Relaxed structures from a DFT study of a free-standing (-111) film of 6 cation layers cut from monoclinic (P21/c) Hf0.5Zr0.5O2; Hf and Zr in alternate planes, bare, doped with 2 Sc for Hf and 1 O vacancy per 44 Å² cell

They can include metastable forms, forms that only their symmetry keeps from distorting, and reference structures, such as a clean host or a free molecule. Many lattices were held, and may come from another functional. Learned potentials proposed many of the starting structures, and made any amorphous part.

A film (10 Hf, 47 O, 2 Sc and 12 Zr atoms), relaxed in r2SCAN+rVV10:
71
Lattice="6.7262 0 0 3.2387 6.5365 0 0 0 31.7" pbc="T T F"
O 8.492 4.382 6.977
O 5.549 3.533 7.422
O 0.263 0.203 7.522
O 3.395 2.34 7.83
Zr 3.527 4.476 7.839
Hf 5.383 1.586 8.138
O 7.27 6.521 8.176
Zr 2.07 0.88 8.403
Hf 7.131 4.472 8.425
O 7.331 2.332 8.918
O 5.154 5.431 9.119
O 2.352 4.542 9.465
O 5.116 1.897 10.092
O 2.363 1.166 10.483
O 6.879 4.278 10.699
Zr 7.099 2.09 11.027
O 0.186 0.032 11.121
Hf 5.371 5.651 11.25
Zr 8.841 5.02 11.446
O 4.083 4.103 11.592
Hf 3.849 2.085 11.721
O 7.323 6.442 12.015
O 1.895 2.987 12.238
O 5.78 2.174 12.593
O 5.142 6.102 13.263
O 9.085 5.292 13.654
O 3.612 1.876 13.857
Zr 7.094 6.204 14.166
O 6.904 4.16 14.263
Hf 2.119 3.286 14.432
Zr 5.597 2.613 14.598
O 7.557 1.716 14.726
Hf 3.857 6.225 14.85
O 4.088 4.036 15.17
O 5.372 0.602 15.387
O 5.793 6.304 15.754
O 1.897 3.698 16.414
O 5.85 2.895 16.807
O 3.614 6.018 17.003
Zr 3.868 3.815 17.317
O 3.675 1.769 17.442
Hf 5.611 0.885 17.579
Zr 2.363 0.211 17.752
O 7.56 5.855 17.873
Hf 7.333 3.833 18.011
O 0.853 1.639 18.324
O 5.373 4.746 18.548
O 2.55 3.923 18.877
O 5.418 1.247 19.591
O 2.601 0.501 19.973
O 7.099 3.604 20.154
Zr 7.354 1.407 20.463
O 3.69 5.913 20.667
Hf 5.615 5.019 20.798
Zr 2.359 4.351 20.866
O 4.315 3.433 20.982
Hf 4.111 1.408 21.173
O 7.592 5.776 21.416
O 2.126 2.322 21.705
O 6.086 1.621 22.114
O 5.465 5.307 22.826
O 2.54 4.558 22.99
O 3.869 1.155 23.252
Sc 7.463 5.507 23.516
Zr 2.374 2.553 23.816
Zr 5.821 1.886 24.087
Sc 3.935 5.449 24.13
O 7.211 3.506 24.227
O 1.158 1.004 24.364
O 4.138 3.321 24.701
O 8.848 6.464 24.723

A film (10 Hf, 47 O, 2 Sc and 12 Zr atoms), relaxed in r2SCAN+rVV10:
71
Lattice="6.7262 0 0 3.2387 6.5365 0 0 0 31.8" pbc="T T F"
O 8.496 4.368 6.999
O 5.553 3.519 7.445
O 0.267 0.189 7.548
O 3.399 2.327 7.855
Zr 3.53 4.462 7.861
Hf 5.388 1.572 8.163
O 7.274 6.507 8.198
Zr 2.075 0.866 8.426
Hf 7.135 4.458 8.449
O 7.336 2.318 8.942
O 5.159 5.417 9.142
O 2.355 4.531 9.488
O 5.121 1.881 10.117
O 2.368 1.151 10.507
O 6.883 4.263 10.724
O 0.191 0.018 11.149
Zr 7.103 2.075 11.052
Hf 5.375 5.636 11.275
Zr 8.844 5.005 11.47
O 4.087 4.087 11.615
Hf 3.853 2.069 11.745
O 7.327 6.426 12.04
O 1.899 2.971 12.262
O 5.784 2.16 12.616
O 5.146 6.084 13.289
O 9.088 5.275 13.678
O 3.616 1.859 13.881
Zr 7.096 6.188 14.193
O 6.908 4.143 14.291
Hf 2.122 3.269 14.452
Zr 5.601 2.592 14.622
O 7.561 1.698 14.745
Hf 3.86 6.21 14.876
O 4.093 4.019 15.191
O 5.376 0.584 15.412
O 5.795 6.289 15.779
O 1.903 3.672 16.435
O 5.855 2.873 16.833
O 3.617 6.002 17.028
Zr 3.874 3.797 17.331
O 3.678 1.751 17.471
Hf 5.612 0.865 17.617
Zr 2.365 0.196 17.78
O 7.561 5.832 17.893
Hf 7.339 3.811 18.031
O 0.856 1.618 18.361
O 5.374 4.725 18.57
O 2.557 3.91 18.89
O 5.412 1.218 19.626
O 2.614 0.461 19.997
O 7.105 3.59 20.171
Zr 7.356 1.382 20.506
O 3.692 5.889 20.705
Hf 5.615 4.998 20.794
Zr 2.375 4.298 20.879
O 4.323 3.417 20.984
Hf 4.1 1.405 21.217
O 7.601 5.739 21.458
O 2.141 2.3 21.703
O 6.07 1.632 22.136
O 5.484 5.289 22.844
O 2.549 4.543 23.01
O 3.875 1.091 23.289
Zr 7.486 5.455 23.56
Sc 2.388 2.479 23.843
Zr 5.839 1.888 24.121
Sc 3.949 5.391 24.174
O 7.197 3.535 24.269
O 1.097 0.974 24.363
O 4.242 3.313 24.676
O 8.804 6.398 24.801

A film (10 Hf, 47 O, 2 Sc and 12 Zr atoms), relaxed in r2SCAN+rVV10:
71
Lattice="6.7262 0 0 3.2387 6.5365 0 0 0 31.8" pbc="T T F"
O 8.484 4.336 7.016
O 5.541 3.488 7.461
O 0.254 0.158 7.566
O 3.387 2.299 7.88
Zr 3.518 4.433 7.879
Hf 5.374 1.542 8.18
O 7.26 6.476 8.211
Zr 2.062 0.835 8.444
Hf 7.123 4.427 8.466
O 7.323 2.287 8.96
O 5.147 5.385 9.16
O 2.341 4.504 9.504
O 5.11 1.846 10.134
O 2.356 1.118 10.524
O 6.871 4.23 10.741
Zr 7.091 2.045 11.068
O 3.419 6.523 11.169
Hf 5.363 5.603 11.293
Zr 8.834 4.973 11.486
O 4.075 4.053 11.628
Hf 3.842 2.035 11.763
O 7.316 6.393 12.058
O 1.888 2.938 12.279
O 5.773 2.129 12.633
O 5.136 6.045 13.307
O 9.079 5.239 13.695
O 3.606 1.822 13.898
Zr 7.088 6.15 14.21
O 6.899 4.106 14.308
Hf 2.113 3.232 14.469
Zr 5.592 2.557 14.64
O 0.826 1.661 14.764
Hf 3.85 6.172 14.894
O 4.084 3.982 15.208
O 5.367 0.548 15.43
O 5.787 6.248 15.796
O 1.895 3.64 16.452
O 5.844 2.841 16.849
O 3.607 5.963 17.046
Zr 3.864 3.76 17.351
O 3.669 1.713 17.476
Hf 5.602 0.83 17.634
Zr 2.358 0.162 17.792
O 7.555 5.797 17.915
Hf 7.331 3.774 18.044
O 0.846 1.583 18.363
O 5.367 4.691 18.59
O 2.549 3.859 18.912
O 5.401 1.203 19.64
O 2.603 0.439 20.006
O 7.093 3.55 20.182
Zr 7.352 1.346 20.505
O 3.678 5.85 20.68
Hf 5.611 4.966 20.794
Zr 2.35 4.275 20.896
O 4.321 3.386 21.037
Hf 4.094 1.362 21.246
O 7.571 5.708 21.468
O 2.124 2.265 21.721
O 6.089 1.545 22.156
O 5.422 5.327 22.849
O 2.56 4.52 23.015
O 3.892 1.143 23.334
Sc 7.46 5.454 23.55
Sc 2.346 2.468 23.836
Zr 5.851 1.859 24.119
O 7.175 3.471 24.188
Zr 3.926 5.358 24.2
O 1.12 0.932 24.425
O 4.217 3.395 24.784
O 8.851 6.357 24.782

A film (10 Hf, 47 O, 2 Sc and 12 Zr atoms), relaxed in r2SCAN+rVV10:
71
Lattice="6.7262 0 0 3.2387 6.5365 0 0 0 32" pbc="T T F"
O 8.546 4.413 6.992
O 5.599 3.578 7.441
O 0.313 0.26 7.54
O 3.445 2.413 7.918
Zr 3.576 4.534 7.859
O 4.063 0.038 8.131
Hf 5.431 1.636 8.162
Zr 2.119 0.927 8.425
Hf 7.18 4.529 8.438
O 7.385 2.385 8.95
O 5.205 5.482 9.138
O 2.383 4.668 9.472
O 5.179 1.879 10.122
O 2.418 1.19 10.512
O 6.933 4.321 10.718
Zr 7.15 2.129 11.054
O 0.251 0.081 11.231
Hf 5.426 5.682 11.279
O 4.116 4.127 11.53
Zr 8.897 5.049 11.47
Hf 3.903 2.121 11.747
O 7.384 6.471 12.066
O 1.947 3.023 12.264
O 5.82 2.304 12.603
O 5.222 5.979 13.312
O 9.142 5.268 13.7
O 3.674 1.886 13.871
Zr 7.153 6.2 14.204
Hf 2.178 3.27 14.482
O 6.984 4.178 14.482
O 0.857 1.69 14.605
Zr 5.657 2.597 14.636
Hf 3.919 6.22 14.883
O 4.152 4.013 15.253
O 5.43 0.599 15.431
O 5.835 6.503 15.753
O 2.014 3.408 16.502
O 5.882 2.77 16.855
O 3.687 5.955 17.003
Zr 3.927 3.731 17.394
Hf 5.715 0.791 17.653
O 7.588 5.778 17.692
Zr 2.416 0.137 17.781
O 3.81 1.735 17.985
Hf 7.39 3.755 18.057
O 0.918 1.572 18.373
O 5.461 4.682 18.502
O 2.567 4.189 18.886
O 5.673 0.723 19.757
O 2.533 0.225 19.978
O 7.184 3.48 20.155
Sc 0.783 1.262 20.53
O 4.333 3.294 20.582
Zr 4.059 1.307 20.792
Sc 5.678 4.757 20.777
Zr 2.392 4.248 20.899
O 3.844 5.801 21.375
O 2.244 2.294 21.531
O 7.505 5.615 21.709
O 4.298 1.596 22.747
O 7.174 1.359 22.903
O 2.579 4.293 23.099
O 5.49 4.301 23.077
Hf 3.896 5.914 23.422
Hf 2.408 2.25 23.694
Zr 7.371 5.296 23.742
Zr 5.609 2.357 24.072
O 2.456 0.133 24.158
O 8.916 6.499 24.48
O 7.447 3.364 24.597
O 3.898 2.65 25.008

A film (10 Hf, 47 O, 2 Sc and 12 Zr atoms), relaxed in r2SCAN+rVV10:
71
Lattice="6.7262 0 0 3.2387 6.5365 0 0 0 32" pbc="T T F"
O 8.55 4.432 6.993
O 5.604 3.594 7.441
O 0.318 0.274 7.539
O 3.45 2.424 7.904
Zr 3.581 4.547 7.858
O 4.071 0.052 8.142
Hf 5.437 1.651 8.16
Zr 2.124 0.943 8.424
Hf 7.185 4.544 8.439
O 7.39 2.399 8.947
O 5.209 5.498 9.138
O 2.39 4.671 9.473
O 5.182 1.904 10.119
O 2.422 1.21 10.51
O 6.937 4.338 10.718
Zr 7.154 2.146 11.051
O 0.253 0.097 11.217
Hf 5.429 5.701 11.28
O 4.123 4.146 11.541
Zr 8.9 5.068 11.468
Hf 3.91 2.138 11.745
O 7.388 6.489 12.063
O 1.951 3.04 12.262
O 5.828 2.311 12.603
O 5.221 6.018 13.309
O 9.15 5.292 13.695
O 3.68 1.908 13.871
Zr 7.158 6.222 14.204
Hf 2.187 3.295 14.466
O 6.988 4.199 14.465
O 0.869 1.717 14.617
Zr 5.665 2.614 14.635
Hf 3.92 6.246 14.888
O 4.161 4.039 15.247
O 5.437 0.619 15.425
O 5.84 6.506 15.757
O 2.021 3.46 16.486
O 5.896 2.804 16.856
O 3.694 5.986 17.018
Zr 3.937 3.76 17.379
Hf 5.717 0.822 17.691
O 7.595 5.803 17.706
Zr 2.428 0.178 17.783
O 3.806 1.766 17.918
Hf 7.41 3.779 18.026
O 0.946 1.614 18.372
O 5.47 4.702 18.521
O 2.574 4.193 18.886
O 5.673 0.79 19.756
O 2.536 0.232 19.987
O 7.18 3.506 20.147
Sc 0.777 1.291 20.524
O 4.349 3.364 20.597
Sc 4.057 1.367 20.789
Zr 5.698 4.808 20.794
Zr 2.411 4.265 20.899
O 3.844 5.834 21.382
O 2.254 2.341 21.517
O 7.522 5.587 21.72
O 4.304 1.636 22.738
O 7.225 1.364 22.905
O 5.51 4.369 22.997
O 2.6 4.331 23.131
Hf 3.917 5.944 23.446
Hf 2.451 2.262 23.655
Zr 7.376 5.295 23.754
Zr 5.605 2.277 24.089
O 2.477 0.143 24.191
O 5.692 0.027 24.496
O 7.414 3.389 24.567
O 3.916 2.68 25.007

A film (10 Hf, 47 O, 2 Sc and 12 Zr atoms), relaxed in r2SCAN+rVV10:
71
Lattice="6.7262 0 0 3.2387 6.5365 0 0 0 32.2" pbc="T T F"
O 8.511 4.347 7.018
O 5.568 3.496 7.461
O 0.281 0.164 7.567
O 3.414 2.302 7.869
Zr 3.545 4.439 7.881
Hf 5.402 1.549 8.18
O 7.291 6.483 8.225
Zr 2.089 0.843 8.442
Hf 7.15 4.433 8.466
O 7.35 2.294 8.957
O 5.174 5.393 9.159
O 2.372 4.499 9.507
O 5.137 1.866 10.133
O 2.383 1.131 10.522
O 6.899 4.239 10.74
Zr 7.12 2.054 11.068
O 3.444 6.531 11.155
Hf 5.391 5.615 11.288
Zr 8.861 4.983 11.486
O 4.106 4.066 11.638
Hf 3.87 2.048 11.761
O 7.342 6.405 12.049
O 1.916 2.95 12.281
O 5.803 2.129 12.634
O 5.159 6.079 13.298
O 9.104 5.259 13.69
O 3.631 1.842 13.896
Zr 7.112 6.17 14.202
O 6.925 4.122 14.287
Hf 2.139 3.253 14.471
Zr 5.614 2.582 14.636
O 0.856 1.686 14.786
Hf 3.879 6.191 14.886
O 4.104 4.005 15.202
O 5.391 0.567 15.418
O 5.817 6.243 15.79
O 1.916 3.698 16.459
O 5.87 2.871 16.836
O 3.629 6.001 17.04
O 3.683 1.736 17.425
Zr 3.882 3.788 17.359
Hf 5.621 0.863 17.603
Zr 2.369 0.195 17.788
Hf 7.35 3.804 18.04
O 7.583 5.834 17.97
O 0.856 1.628 18.36
O 5.38 4.709 18.553
O 2.627 3.877 18.976
O 5.423 1.292 19.599
O 2.55 0.498 19.957
O 7.101 3.611 20.154
Zr 7.338 1.421 20.488
Sc 5.686 5.126 20.688
O 3.665 5.874 20.723
Zr 8.934 4.483 20.915
Sc 4.111 1.221 21.163
O 7.518 5.782 21.501
O 2.384 2.47 21.58
O 5.933 1.924 21.998
O 5.405 5.007 22.693
O 2.51 4.542 23.019
O 3.849 1.057 23.297
O 1.063 0.954 23.71
Hf 2.415 2.544 23.677
Zr 7.242 5.47 23.846
Zr 5.809 1.856 23.991
Hf 4.129 5.45 24.183
O 7.297 3.371 24.308
O 4.134 3.26 24.611
O 8.955 6.446 24.75
O 5.831 5.668 25.182

A film (10 Hf, 47 O, 2 Sc and 12 Zr atoms), relaxed in r2SCAN+rVV10:
71
Lattice="6.7262 0 0 3.2387 6.5365 0 0 0 31.8" pbc="T T F"
O 8.515 4.416 6.987
O 5.569 3.578 7.437
O 0.283 0.26 7.541
O 3.415 2.413 7.912
Zr 3.545 4.535 7.854
O 4.034 0.038 8.132
Hf 5.401 1.637 8.161
Zr 2.09 0.93 8.424
Hf 7.151 4.528 8.434
O 7.353 2.385 8.947
O 5.176 5.482 9.134
O 2.354 4.66 9.468
O 5.146 1.888 10.121
O 2.385 1.194 10.509
O 6.902 4.321 10.716
Zr 7.116 2.13 11.054
O 0.217 0.08 11.215
Hf 5.394 5.684 11.27
O 4.087 4.129 11.537
Zr 8.865 5.05 11.466
Hf 3.871 2.122 11.746
O 7.351 6.473 12.055
O 1.915 3.023 12.263
O 5.789 2.292 12.607
O 5.184 6.005 13.299
O 9.109 5.278 13.69
O 3.639 1.889 13.873
Zr 7.119 6.207 14.191
O 6.949 4.182 14.44
Hf 2.146 3.277 14.478
O 7.555 1.7 14.636
Zr 5.623 2.616 14.639
Hf 3.891 6.221 14.874
O 4.112 4.023 15.241
O 5.397 0.603 15.417
O 5.802 6.465 15.749
O 1.966 3.461 16.497
O 5.86 2.812 16.857
O 3.657 5.962 17.007
Zr 3.872 3.752 17.406
Hf 5.653 0.808 17.59
O 7.545 5.771 17.685
Zr 2.394 0.131 17.782
O 3.746 1.733 17.818
Hf 7.387 3.773 18.076
O 0.865 1.566 18.37
O 5.417 4.673 18.585
O 2.552 4.13 18.936
O 5.559 0.736 19.661
O 2.512 0.305 19.983
O 7.16 3.432 20.172
Zr 0.674 1.273 20.515
O 4.208 3.308 20.841
Sc 5.639 4.764 20.764
Zr 4.111 1.32 21.004
Sc 2.304 4.2 20.961
O 7.482 5.73 21.559
O 3.893 5.795 21.663
O 2.109 2.13 21.784
O 6.099 1.716 22.013
O 3.996 1.21 23.127
O 5.81 4.295 23.068
O 2.127 4.261 23.164
Zr 7.328 5.721 23.545
Hf 3.946 5.305 23.664
Hf 2.357 2.281 23.832
Zr 5.692 2.276 23.87
O 5.898 0.012 24.34
O 2.162 0.074 24.274
O 3.974 3.318 24.626
O 7.39 2.541 24.813

A film (10 Hf, 47 O, 2 Sc and 12 Zr atoms), relaxed in r2SCAN+rVV10:
71
Lattice="6.7262 0 0 3.2387 6.5365 0 0 0 32.3" pbc="T T F"
O 8.542 4.4 7.006
O 5.593 3.568 7.455
O 0.315 0.228 7.564
O 3.444 2.38 7.903
Zr 3.577 4.515 7.861
O 4.071 0.012 8.18
Hf 5.425 1.618 8.18
Zr 2.12 0.906 8.45
Hf 7.175 4.503 8.455
O 7.379 2.362 8.951
O 5.204 5.463 9.179
O 2.397 4.604 9.48
O 5.171 1.892 10.136
O 2.406 1.189 10.529
O 6.922 4.296 10.727
Zr 7.142 2.116 11.062
O 0.258 0.057 11.241
Hf 5.427 5.678 11.317
Zr 8.889 5.026 11.451
O 4.136 4.122 11.611
Hf 3.892 2.108 11.778
O 7.384 6.461 12.006
O 1.932 3.011 12.265
O 5.834 2.223 12.635
O 5.258 6.077 13.414
O 9.11 5.262 13.623
O 3.648 1.887 13.883
Sc 7.241 6.222 14.047
O 6.948 4.211 14.429
Hf 2.137 3.281 14.49
Zr 5.638 2.648 14.641
O 0.902 1.691 14.761
Zr 3.775 6.206 14.786
O 4.121 4.046 15.203
O 5.386 0.607 15.367
O 1.968 3.652 16.476
O 5.88 2.881 16.838
O 3.922 6.089 16.863
Zr 3.902 3.823 17.375
O 3.697 1.786 17.515
Zr 5.617 0.86 17.581
O 7.474 5.838 17.592
Sc 2.407 0.262 18.002
Hf 7.359 3.839 18.05
O 0.836 1.641 18.42
O 5.404 4.714 18.631
O 2.546 4.129 18.908
O 5.391 1.083 19.632
O 2.6 0.45 20.043
O 7.135 3.565 20.2
Zr 7.336 1.36 20.509
Hf 5.612 4.942 20.791
O 3.694 5.879 20.771
O 4.292 3.362 20.967
Zr 2.349 4.338 20.987
Hf 4.115 1.335 21.237
O 7.543 5.702 21.558
O 2.138 2.274 21.77
O 6.04 1.62 22.138
O 5.381 5.2 22.808
O 2.568 4.499 23.132
O 3.863 1.076 23.335
Hf 2.405 2.517 23.826
Zr 7.278 5.444 23.892
Zr 5.831 1.804 24.131
O 1.103 0.973 24.226
O 7.243 3.377 24.245
Hf 4.156 5.418 24.371
O 4.16 3.215 24.749
O 8.922 6.395 24.856
O 5.907 5.555 25.294

A film (10 Hf, 47 O, 2 Sc and 12 Zr atoms), relaxed in r2SCAN+rVV10:
71
Lattice="6.7262 0 0 3.2387 6.5365 0 0 0 32.2" pbc="T T F"
O 8.493 4.413 6.997
O 5.554 3.555 7.441
O 0.263 0.226 7.544
O 3.4 2.353 7.826
Zr 3.53 4.494 7.858
O 4.044 0.006 8.23
Hf 5.389 1.609 8.163
Zr 2.073 0.904 8.416
Hf 7.136 4.491 8.447
O 7.335 2.354 8.933
O 5.154 5.451 9.13
O 2.367 4.528 9.489
O 5.118 1.951 10.118
O 2.37 1.194 10.493
O 6.881 4.312 10.718
Zr 7.107 2.118 11.044
O 0.184 0.054 11.102
Hf 5.368 5.683 11.258
Zr 8.839 5.047 11.468
Hf 3.844 2.113 11.736
O 4.095 4.133 11.661
O 7.32 6.481 12.026
O 1.888 3.003 12.24
O 5.83 2.185 12.65
O 5.148 6.181 13.26
O 9.027 5.337 13.637
O 3.599 1.926 13.852
Zr 7.071 6.259 14.156
Sc 2.178 3.452 14.374
O 6.89 4.148 14.364
Zr 5.456 2.737 14.598
Sc 3.856 6.098 14.841
O 4.061 4.096 15.184
O 5.602 0.775 15.277
O 2.479 0.1 15.667
O 1.895 3.465 16.386
O 5.827 2.888 16.771
O 3.606 5.965 17.011
Zr 3.809 3.783 17.331
Hf 5.624 0.858 17.531
O 3.707 1.75 17.545
O 7.538 5.803 17.594
Zr 2.347 0.188 17.697
Hf 7.342 3.798 17.959
O 0.839 1.608 18.3
O 5.395 4.725 18.51
O 2.507 3.996 18.867
O 5.422 1.085 19.563
O 2.601 0.433 19.932
O 7.095 3.53 20.114
Zr 7.35 1.332 20.43
Hf 5.606 4.934 20.701
O 3.682 5.847 20.653
O 4.296 3.346 20.895
Zr 2.336 4.313 20.913
Hf 4.115 1.317 21.133
O 7.538 5.68 21.465
O 2.134 2.255 21.687
O 6.051 1.57 22.055
O 5.371 5.217 22.712
O 2.568 4.485 23.049
O 3.862 1.062 23.239
Hf 2.407 2.499 23.741
Zr 7.277 5.433 23.799
Zr 5.83 1.788 24.04
O 7.236 3.363 24.134
O 1.106 0.964 24.166
Hf 4.154 5.407 24.284
O 4.162 3.2 24.659
O 8.919 6.379 24.766
O 5.909 5.531 25.203

A film (10 Hf, 47 O, 2 Sc and 12 Zr atoms), relaxed in r2SCAN+rVV10:
71
Lattice="6.7262 0 0 3.2387 6.5365 0 0 0 32.2" pbc="T T F"
O 8.496 4.413 6.994
O 5.554 3.554 7.436
O 0.266 0.228 7.549
O 3.401 2.357 7.844
Zr 3.535 4.497 7.852
O 4.044 0.007 8.23
Hf 5.393 1.608 8.162
Zr 2.074 0.907 8.437
Hf 7.134 4.491 8.443
O 7.333 2.357 8.942
O 5.155 5.45 9.135
O 2.363 4.539 9.479
O 5.121 1.938 10.119
O 2.375 1.193 10.516
O 6.884 4.318 10.717
O 0.186 0.054 11.105
Zr 7.09 2.119 11.066
Hf 5.373 5.685 11.275
Zr 8.842 5.054 11.439
O 4.08 4.135 11.643
Hf 3.877 2.112 11.749
O 7.335 6.474 12.052
O 1.881 3.01 12.262
O 5.822 2.201 12.646
O 5.152 6.171 13.272
O 9.062 5.317 13.637
O 3.578 1.922 13.86
Zr 7.076 6.265 14.184
Zr 2.192 3.44 14.392
O 6.932 4.155 14.407
Sc 5.462 2.719 14.608
Sc 3.867 6.116 14.868
O 4.052 4.095 15.196
O 5.588 0.748 15.281
O 2.465 0.159 15.667
O 1.903 3.389 16.391
O 5.829 2.876 16.799
O 3.625 5.946 17.023
Zr 3.858 3.764 17.34
Hf 5.632 0.849 17.505
O 7.537 5.776 17.544
O 3.714 1.739 17.584
Zr 2.36 0.18 17.706
Hf 7.335 3.781 17.976
O 0.849 1.593 18.303
O 5.407 4.716 18.523
O 2.515 3.998 18.856
O 5.435 1.041 19.559
O 2.61 0.408 19.935
O 7.103 3.51 20.11
Zr 7.355 1.305 20.427
Hf 5.617 4.915 20.714
O 3.698 5.826 20.677
O 4.306 3.322 20.878
Zr 2.349 4.29 20.906
Hf 4.129 1.294 21.126
O 7.549 5.655 21.467
O 2.145 2.237 21.681
O 6.06 1.562 22.051
O 5.388 5.176 22.721
O 2.581 4.461 23.048
O 3.875 1.038 23.233
Hf 2.42 2.476 23.736
Zr 7.291 5.409 23.803
Zr 5.842 1.768 24.037
O 1.117 0.937 24.148
O 7.253 3.34 24.146
Hf 4.166 5.383 24.286
O 4.174 3.175 24.658
O 8.932 6.359 24.768
O 5.92 5.514 25.206
